We ran py-sc-fermi, on r2SCAN's energies with HSE06's band edges on MgZnSeS (P3m1) and found that its log10 valence-band hole density (cm⁻³, T = 300 K) is 9.4.